Computed values

[r²SCAN+rVV10] Sr4GaSi3 (Pmm2): formation energy = -0.56 eV/atom
[r²SCAN+rVV10] Zn₂Al₂S₅ (P2₁): density = 3.12 g/cm³, energy above competing phases = 30 meV/atom, cohesive energy = 4.05 eV/atom
[r²SCAN] Li₂MnSnO₄ (Pc): bulk modulus = 75 GPa
[r²SCAN+U] CaMnF₆ (R3̄): Debye mean of the sound speeds = 2.25 km/s, highest sound speed in any direction = 5.23 km/s, lowest sound speed in any direction = 1.43 km/s, acoustic impedance of a polycrystal = 11.1 MRayl, least lattice thermal conductivity at 300 K by Cahill's model = 0.75 W/(m K)